Computed values

Task: estimate the r2SCAN+rVV10 result for the reaction BuSH → SH* + C4H9* (BuSH = butanethiol) on clean (111) surface of copper (supercell area of 0.88 nm²).
Answer: Bader charge of the reacting Cu atom at the transition state 0.12 e, Bader charge of the reacting C atom at the transition state -0.06 e and Bader charge of the reacting S atom at the transition state -0.32 e